Computed values

tetragonal Ta$_{2}$Nb$_{3}$ [I4/mmm] | r2SCAN meta-GGA | C* value in CIELAB colour space: 5 | L* value: 74 | b* component in CIE L*a*b* color space: -4 | smallest eigenvalue of the plasma frequency tensor: 8.06 eV | plasmonic figure of merit −ε′/ε″ at 633 nm: 0.18 | reflectivity at 633 nm: 49 %
tetragonal SrTl$_{2}$Pb [P4/mmm], wavelength: 532, thickness: 10 | DFT (PBEsol) | C* value in CIELAB colour space: 4 | solar absorptivity of a planar surface: 19 % | visible light transmittance of a film 10 nm thick: 29 % | width of the photon-energy range with indefinite permittivity: 0.00 eV | polarised reflectance contrast ΔR at 532 nm: 1 points
Mg3Hg2 [P4/mbm], wavelength: 250, thickness: 10 | DFT (PBE) | C* value in CIELAB colour space: 3 | solar absorptivity of a planar surface: 16 % | light transmittance τ$_{v}$ for a 10-nm-thick layer: 20 % | width of the photon-energy range with indefinite permittivity: 0.00 eV
rhombohedral Sc$_{2}$Mg$_{5}$Sn$_{2}$C [R$\bar{3}$m], wavelength: 532, thickness: 10 | DFT (PBEsol) | C* value in CIELAB colour space: 5 | solar absorptivity of a planar surface: 22 % | visible light transmittance of a film 10 nm thick: 20 % | width of the photon-energy range with indefinite permittivity: 0.38 eV | polarised reflectance contrast ΔR at 532 nm: 1 points
tetragonal Mg$_{5}$Hg$_{4}$Sb [P4/mmm], wavelength: 633, thickness: 10 | DFT (PBEsol) | C* value in CIELAB colour space: 13 | solar absorptivity of a planar surface: 14 % | visible light transmittance of a film 10 nm thick: 32 % | width of the photon-energy range with indefinite permittivity: 0.00 eV | polarised reflectance contrast ΔR at 633 nm: 13 points
LiThCu4 [F-43m], wavelength: 633, thickness: 10 | DFT (PBE) | C* value in CIELAB colour space: 4 | solar absorptivity of a planar surface: 38 % | visible light transmittance of a film 10 nm thick: 27 % | width of the photon-energy range with indefinite permittivity: 0.00 eV | polarised reflectance contrast ΔR at 633 nm: 0 points | mean absorption cross section per unit volume of a small sphere in water at wavelengths from 400 to 700 nm: 18.8 μm² per μm³
hexagonal Ba$_{3}$PdGa$_{5}$ [P$\bar{6}$2m], wavelength: 633, thickness: 10 | DFT (PBEsol) | C* value in CIELAB colour space: 13 | solar absorptivity of a planar surface: 44 % | visible light transmittance of a film 10 nm thick: 48 % | width of the photon-energy range with indefinite permittivity: 0.00 eV | polarised reflectance contrast ΔR at 633 nm: 31 points | mean absorption cross section per unit volume of a small sphere in water at wavelengths from 400 to 700 nm: 22.9 μm² per μm³
tetragonal Ca$_{2}$Al$_{5}$Si [P4/mmm], wavelength: 532, thickness: 10 | DFT (PBEsol) | C* value in CIELAB colour space: 2 | solar absorptivity of a planar surface: 26 % | visible light transmittance of a film 10 nm thick: 13 % | width of the photon-energy range with indefinite permittivity: 0.00 eV | polarised reflectance contrast ΔR at 532 nm: 4 points
cubic Mo$_{3}$Tc [Fm$\bar{3}$m], wavelength: 633, thickness: 10 | r2SCAN meta-GGA | C* value in CIELAB colour space: 9 | solar absorptivity of a planar surface: 31 % | visible light transmittance of a film 10 nm thick: 11 % | width of the photon-energy range with indefinite permittivity: 0.00 eV | polarised reflectance contrast ΔR at 633 nm: 0 points
orthorhombic CaAuZn [Pnma], wavelength: 633, thickness: 10 | r2SCAN meta-GGA | C* value in CIELAB colour space: 6 | solar absorptivity of a planar surface: 32 % | light transmittance τ$_{v}$ for a 10-nm-thick layer: 27 % | width of the photon-energy range with indefinite permittivity: 0.00 eV
tetragonal PtCu$_{3}$Ga$_{8}$ [P4/mmm], wavelength: 532, thickness: 10 | r2SCAN meta-GGA | C* value in CIELAB colour space: 3 | solar absorptivity of a planar surface: 34 % | visible light transmittance of a film 10 nm thick: 23 % | width of the photon-energy range with indefinite permittivity: 0.00 eV | polarised reflectance contrast ΔR at 532 nm: 3 points
cubic Li$_{2}$AlSb [F$\bar{4}$3m], wavelength: 250, thickness: 10 | DFT (PBEsol) | C* value in CIELAB colour space: 13 | solar absorptivity of a planar surface: 31 % | visible light transmittance of a film 10 nm thick: 23 % | width of the photon-energy range with indefinite permittivity: 0.00 eV | polarised reflectance contrast ΔR at 250 nm: 0 points
Pd3Si [R-3c], wavelength: 633, thickness: 10 | DFT (PBEsol) | C* value in CIELAB colour space: 3 | solar absorptivity of a planar surface: 39 % | visible light transmittance of a film 10 nm thick: 21 % | width of the photon-energy range with indefinite permittivity: 0.00 eV | polarised reflectance contrast ΔR at 633 nm: 1 points | mean absorption cross section per unit volume of a small sphere in water at wavelengths from 400 to 700 nm: 16.1 μm² per μm³
hexagonal Mo$_{3}$SiP$_{2}$ [P$\bar{6}$m2], wavelength: 633, thickness: 10 | r2SCAN meta-GGA | C* value in CIELAB colour space: 3 | solar absorptivity of a planar surface: 51 % | visible light transmittance of a film 10 nm thick: 29 % | width of the photon-energy range with indefinite permittivity: 0.00 eV | polarised reflectance contrast ΔR at 633 nm: 9 points
tetragonal LiPt$_{2}$Zn [P4/mmm], wavelength: 633, thickness: 10 | r2SCAN meta-GGA | C* value in CIELAB colour space: 3 | solar absorptivity of a planar surface: 32 % | visible light transmittance of a film 10 nm thick: 21 % | width of the photon-energy range with indefinite permittivity: 0.00 eV | polarised reflectance contrast ΔR at 633 nm: 6 points
tetragonal BaPd$_{2}$Al$_{2}$ [P4/nmm], wavelength: 532, thickness: 10 | DFT (PBEsol) | C* value in CIELAB colour space: 19 | solar absorptivity of a planar surface: 31 % | visible light transmittance of a film 10 nm thick: 39 % | width of the photon-energy range with indefinite permittivity: 0.00 eV | polarised reflectance contrast ΔR at 532 nm: 1 points
cubic ScRu$_{3}$C [Pm$\bar{3}$m], wavelength: 450, thickness: 10 | DFT (PBEsol) | C* value in CIELAB colour space: 8 | solar absorptivity of a planar surface: 47 % | visible light transmittance of a film 10 nm thick: 18 % | width of the photon-energy range with indefinite permittivity: 0.00 eV | polarised reflectance contrast ΔR at 450 nm: 0 points
orthorhombic Ti$_{2}$B$_{3}$ [Cmcm], wavelength: 450, thickness: 10 | DFT (PBEsol) | C* value in CIELAB colour space: 2 | solar absorptivity of a planar surface: 46 % | visible light transmittance of a film 10 nm thick: 21 % | width of the photon-energy range with indefinite permittivity: 0.00 eV | polarised reflectance contrast ΔR at 450 nm: 4 points
rhombohedral TlTiS$_{2}$ [R$\bar{3}$m], wavelength: 633, thickness: 10 | r2SCAN meta-GGA | C* value in CIELAB colour space: 17 | solar absorptivity of a planar surface: 57 % | light transmittance τ$_{v}$ for a 10-nm-thick layer: 55 % | width of the photon-energy range with indefinite permittivity: 0.26 eV
tetragonal BaCuTe$_{2}$ [P4/nmm], wavelength: 633, thickness: 10 | r2SCAN meta-GGA | C* value in CIELAB colour space: 13 | solar absorptivity of a planar surface: 53 % | visible light transmittance of a film 10 nm thick: 69 % | width of the photon-energy range with indefinite permittivity: 1.06 eV | polarised reflectance contrast ΔR at 633 nm: 7 points
Be$_2$PtRu [Fm$\bar{3}$m, #225], wavelength: 633, thickness: 10 | DFT (PBEsol) | C* value in CIELAB colour space: 15 | solar absorptivity of a planar surface: 30 % | visible light transmittance of a film 10 nm thick: 43 % | width of the photon-energy range with indefinite permittivity: 0.00 eV | polarised reflectance contrast ΔR at 633 nm: 0 points | mean absorption cross section per unit volume of a small sphere in water at wavelengths from 400 to 700 nm: 22.9 μm² per μm³
trigonal Hf$_{4}$In$_{3}$C$_{2}$Cl$_{2}$ [P$\bar{3}$m1], wavelength: 633, thickness: 10 | r²SCAN+rVV10 | C* value in CIELAB colour space: 7 | solar absorptivity of a planar surface: 40 % | visible light transmittance of a film 10 nm thick: 18 % | width of the photon-energy range with indefinite permittivity: 0.15 eV | polarised reflectance contrast ΔR at 633 nm: 5 points
YPd2Ga3 [P6/mmm], wavelength: 633, thickness: 10 | r2SCAN meta-GGA | C* value in CIELAB colour space: 9 | solar absorptivity of a planar surface: 39 % | visible light transmittance of a film 10 nm thick: 29 % | width of the photon-energy range with indefinite permittivity: 0.00 eV | polarised reflectance contrast ΔR at 633 nm: 0 points | mean absorption cross section per unit volume of a small sphere in water at wavelengths from 400 to 700 nm: 20.8 μm² per μm³
TaRhP2 [P63/mmc], wavelength: 633, thickness: 10 | r2SCAN meta-GGA | C* value in CIELAB colour space: 11 | solar absorptivity of a planar surface: 45 % | visible light transmittance of a film 10 nm thick: 32 % | width of the photon-energy range with indefinite permittivity: 0.00 eV | polarised reflectance contrast ΔR at 633 nm: 7 points
GeTaS2 [P63/mmc], wavelength: 633, thickness: 10 | r2SCAN meta-GGA | C* value in CIELAB colour space: 10 | solar absorptivity of a planar surface: 52 % | light transmittance τ$_{v}$ for a 10-nm-thick layer: 35 % | width of the photon-energy range with indefinite permittivity: 0.19 eV
tetragonal LiMgIn$_{2}$ [I4/mmm], wavelength: 300, thickness: 10 | DFT (PBEsol) | C* value in CIELAB colour space: 2 | solar absorptivity of a planar surface: 19 % | visible light transmittance of a film 10 nm thick: 25 % | width of the photon-energy range with indefinite permittivity: 0.00 eV | polarised reflectance contrast ΔR at 300 nm: 6 points
tetragonal OsIrBeB$_{2}$ [P4/nmm], wavelength: 633, thickness: 10 | r2SCAN meta-GGA | C* value in CIELAB colour space: 4 | solar absorptivity of a planar surface: 48 % | visible light transmittance of a film 10 nm thick: 33 % | width of the photon-energy range with indefinite permittivity: 0.49 eV | polarised reflectance contrast ΔR at 633 nm: 15 points
cubic Mg$_{3}$HfPd$_{4}$ [Im$\bar{3}$m], wavelength: 633, thickness: 10 | DFT (PBEsol) | C* value in CIELAB colour space: 5 | solar absorptivity of a planar surface: 35 % | visible light transmittance of a film 10 nm thick: 34 % | width of the photon-energy range with indefinite permittivity: 0.00 eV | polarised reflectance contrast ΔR at 633 nm: 0 points | mean absorption cross section per unit volume of a small sphere in water at wavelengths from 400 to 700 nm: 22.9 μm² per μm³
tetragonal CaZn$_{2}$Ga$_{2}$ [I4/mmm], wavelength: 633, thickness: 10 | DFT (PBEsol) | C* value in CIELAB colour space: 3 | solar absorptivity of a planar surface: 38 % | light transmittance τ$_{v}$ for a 10-nm-thick layer: 20 % | width of the photon-energy range with indefinite permittivity: 0.00 eV
tetragonal Sc$_{2}$Rh$_{4}$IrP$_{2}$ [P4/mmm], wavelength: 450, thickness: 10 | DFT (PBEsol) | C* value in CIELAB colour space: 3 | solar absorptivity of a planar surface: 40 % | visible light transmittance of a film 10 nm thick: 19 % | width of the photon-energy range with indefinite permittivity: 0.00 eV | polarised reflectance contrast ΔR at 450 nm: 3 points
tetragonal LiMgIn$_{4}$ [P4/mmm], wavelength: 300, thickness: 10 | DFT (PBE) | C* value in CIELAB colour space: 1 | solar absorptivity of a planar surface: 13 % | visible light transmittance of a film 10 nm thick: 20 % | width of the photon-energy range with indefinite permittivity: 0.00 eV | polarised reflectance contrast ΔR at 300 nm: 1 points
tetragonal CaInSn$_{2}$ [P4/mmm], wavelength: 633, thickness: 10 | DFT (PBEsol) | C* value in CIELAB colour space: 1 | solar absorptivity of a planar surface: 20 % | visible light transmittance of a film 10 nm thick: 21 % | width of the photon-energy range with indefinite permittivity: 0.00 eV | polarised reflectance contrast ΔR at 633 nm: 7 points